DFT results

Formula & Space group & Theory & Result \\
\hline
rubidium yttrium scandium oxide (Rb₃Y₂ScO₆) & #12 & DFT (r2SCAN) & electron effective mass for density of states calculations 1.3 m_0; effective density of states for electrons at T = 300 K 3.5e+19 per cm³; energy separation between the two lowest conduction bands 0.86 eV; mh* 2.4 m_0; density-of-states mass md* for holes 8.9 m_0; hole effective density of states (Nv) at 300 K 6.7e+20 per cm³ \\
NaBa2CuO4 & P4/mmm & DFT (r2SCAN) & electron effective mass for density of states calculations 2.4 m_0; effective density of states for electrons at T = 300 K 9.6e+19 per cm³; energy separation between the two lowest conduction bands 3.16 eV; mh* 2.1 m_0; density-of-states mass md* for holes 2.8 m_0; hole effective density of states (Nv) at 300 K 1.2e+20 per cm³ \\
Na₅Nd₄Ge₄O₁₆F & #82 & DFT (r2SCAN) & electron effective mass for density of states calculations 0.47 m_0; effective density of states for electrons at T = 300 K 8e+18 per cm³; energy separation between the two lowest conduction bands 1.48 eV; mh* 12 m_0; density-of-states mass md* for holes 12 m_0; hole effective density of states (Nv) at 300 K 1e+21 per cm³ \\
erbium platinum fluoride (ErPtF₇) & #14 & DFT (r2SCAN) & electron effective mass for density of states calculations 8.7 m_0; effective density of states for electrons at T = 300 K 6.4e+20 per cm³; energy separation between the two lowest conduction bands 0.00 eV; mh* 7.5 m_0; density-of-states mass md* for holes 13 m_0; hole effective density of states (Nv) at 300 K 1.2e+21 per cm³ \\
Bi₆CoO₈(SO₄)₂ & #5 & r²SCAN+U & electron effective mass for density of states calculations 0.94 m_0; effective density of states for electrons at T = 300 K 2.3e+19 per cm³; energy separation to the next conduction band of the same spin 0.11 eV; spin splitting between the conduction band edges 0.03 eV; mh* 6.3 m_0; density-of-states mass md* for holes 5.4 m_0 \\
C₆H₄N₂S₃ & #9 & r²SCAN+rVV10 & electron effective mass for density of states calculations 6.6 m_0; effective density of states for electrons at T = 300 K 4.3e+20 per cm³; energy separation between the two lowest conduction bands 0.00 eV; mh* 9.6 m_0; density-of-states mass md* for holes 13 m_0; hole effective density of states (Nv) at 300 K 1.2e+21 per cm³ \\
Sr₂MgO₂Cl₂ & #139 & DFT (r2SCAN) & electron effective mass for density of states calculations 0.53 m_0; effective density of states for electrons at T = 300 K 9.8e+18 per cm³; energy separation between the two lowest conduction bands 0.57 eV; mh* 1.8 m_0; density-of-states mass md* for holes 3.5 m_0; hole effective density of states (Nv) at 300 K 1.6e+20 per cm³ \\
RbYMnWO₆ & #4 & r²SCAN+U & electron effective mass for density of states calculations 6.8 m_0; effective density of states for electrons at T = 300 K 4.4e+20 per cm³; energy separation to the next conduction band of the same spin 0.00 eV; mh* 5.3 m_0; density-of-states mass md* for holes 11 m_0; hole effective density of states (Nv) at 300 K 9.6e+20 per cm³ \\
bismuth uranium oxide (Bi₆UO₁₂) & #148 & DFT (r2SCAN) & electron effective mass for density of states calculations 32 m_0; effective density of states for electrons at T = 300 K 4.6e+21 per cm³; energy separation between the two lowest conduction bands 0.58 eV; mh* 1.6 m_0; density-of-states mass md* for holes 4.3 m_0; hole effective density of states (Nv) at 300 K 2.3e+20 per cm³ \\
AgPtIO₆ & #163 & DFT (r2SCAN) & electron effective mass for density of states calculations 0.63 m_0; effective density of states for electrons at T = 300 K 1.3e+19 per cm³; energy separation between the two lowest conduction bands 0.77 eV; mh* 2.0 m_0; density-of-states mass md* for holes 4.0 m_0; hole effective density of states (Nv) at 300 K 2e+20 per cm³ \\
cesium copper bromide (Cs₂CuBr₇) & #139 & r²SCAN+rVV10 & electron effective mass for density of states calculations 1.3 m_0; effective density of states for electrons at T = 300 K 3.6e+19 per cm³; energy separation between the two lowest conduction bands 1.43 eV; mh* 1.6 m_0; density-of-states mass md* for holes 7.8 m_0; hole effective density of states (Nv) at 300 K 5.5e+20 per cm³ \\
beryllium manganese selenide (BeMnSe₂) & #122 & DFT (r2SCAN) & electron effective mass for density of states calculations 7.0 m_0; effective density of states for electrons at T = 300 K 4.7e+20 per cm³; energy separation to the next conduction band of the same spin 0.03 eV; mh* 1.8 m_0; density-of-states mass md* for holes 4.1 m_0; hole effective density of states (Nv) at 300 K 2.1e+20 per cm³ \\
barium magnesium oxide (BaMgO₂) & #152 & DFT (r2SCAN) & electron effective mass for density of states calculations 0.46 m_0; effective density of states for electrons at T = 300 K 7.9e+18 per cm³; energy separation between the two lowest conduction bands 0.94 eV; mh* 8.8 m_0; density-of-states mass md* for holes 14 m_0; hole effective density of states (Nv) at 300 K 1.3e+21 per cm³ \\
potassium zirconium vanadium oxide (K₂ZrV₂O₈) & #147 & DFT (r2SCAN) & electron effective mass for density of states calculations 4.7 m_0; effective density of states for electrons at T = 300 K 2.6e+20 per cm³; energy separation between the two lowest conduction bands 0.00 eV; mh* 12 m_0; density-of-states mass md* for holes 21 m_0; hole effective density of states (Nv) at 300 K 2.4e+21 per cm³ \\
Ag₃ClF₄ & #9 & DFT (r2SCAN) & electron effective mass for density of states calculations 3.2 m_0; effective density of states for electrons at T = 300 K 1.5e+20 per cm³; energy separation to the next conduction band of the same spin 0.04 eV; spin splitting between the conduction band edges 0.09 eV; mh* 1.8 m_0; density-of-states mass md* for holes 3.1 m_0 \\
ordered ZnGe₀.₅Si₀.₅N₂ & #4 & DFT (r2SCAN) & electron effective mass for density of states calculations 0.27 m_0; effective density of states for electrons at T = 300 K 3.6e+18 per cm³; energy separation between the two lowest conduction bands 2.31 eV; mh* 1.8 m_0; density-of-states mass md* for holes 3.4 m_0; hole effective density of states (Nv) at 300 K 1.6e+20 per cm³ \\
RbOsH₂Br₈ & #2 & r²SCAN+rVV10 & electron effective mass for density of states calculations 5.6 m_0; effective density of states for electrons at T = 300 K 3.4e+20 per cm³; energy separation to the next conduction band of the same spin 0.08 eV; mh* 7.6 m_0; density-of-states mass md* for holes 7.5 m_0; hole effective density of states (Nv) at 300 K 5.2e+20 per cm³ \\
potassium cerium bromide (KCe₂Br₆) & #12 & r²SCAN+U & electron effective mass for density of states calculations 6.8 m_0; effective density of states for electrons at T = 300 K 4.5e+20 per cm³; energy separation to the next conduction band of the same spin 0.30 eV; spin splitting between the conduction band edges 0.59 eV; density-of-states mass md* for holes 15 m_0; hole effective density of states (Nv) at 300 K 1.4e+21 per cm³ \\
K₃ClF₂ & #71 & r²SCAN+rVV10 & electron effective mass for density of states calculations 0.53 m_0; effective density of states for electrons at T = 300 K 9.7e+18 per cm³; energy separation between the two lowest conduction bands 1.97 eV; mh* 2.4 m_0; density-of-states mass md* for holes 5.1 m_0; hole effective density of states (Nv) at 300 K 2.9e+20 per cm³ \\
sodium thallium indium bromide (NaTl₂InBr₆) & #148 & r²SCAN+rVV10 & electron effective mass for density of states calculations 0.93 m_0; effective density of states for electrons at T = 300 K 2.2e+19 per cm³; energy separation between the two lowest conduction bands 2.54 eV; mh* 2.7 m_0; density-of-states mass md* for holes 6.9 m_0; hole effective density of states (Nv) at 300 K 4.6e+20 per cm³ \\
rubidium iron ruthenium oxide (RbFeRu₂O₈) & #12 & r²SCAN+U & electron effective mass for density of states calculations 4.4 m_0; effective density of states for electrons at T = 300 K 2.3e+20 per cm³; energy separation to the next conduction band of the same spin 0.13 eV; mh* 1.8 m_0; density-of-states mass md* for holes 2.2 m_0; hole effective density of states (Nv) at 300 K 7.9e+19 per cm³ \\
mercury manganese fluoride (HgMnF₆) & #148 & r²SCAN+U & electron effective mass for density of states calculations 2.8 m_0; effective density of states for electrons at T = 300 K 1.1e+20 per cm³; energy separation to the next conduction band of the same spin 0.62 eV; spin splitting between the conduction band edges 0.57 eV; mh* 6.0 m_0; density-of-states mass md* for holes 9.1 m_0 \\
rubidium strontium plutonium oxide (Rb₃Sr₂PuO₆) & #12 & DFT (r2SCAN) & electron effective mass for density of states calculations 27 m_0; effective density of states for electrons at T = 300 K 3.6e+21 per cm³; energy separation to the next conduction band of the same spin 0.39 eV; mh* 12 m_0; density-of-states mass md* for holes 9.5 m_0; hole effective density of states (Nv) at 300 K 7.3e+20 per cm³ \\
C₁₀H₁₄CuN₄O₁₂ & #2 & r²SCAN+rVV10 & electron effective mass for density of states calculations 9.1 m_0; effective density of states for electrons at T = 300 K 6.9e+20 per cm³; energy separation to the next conduction band of the same spin 1.36 eV; spin splitting between the conduction band edges 1.41 eV; mh* 43 m_0; density-of-states mass md* for holes 10 m_0 \\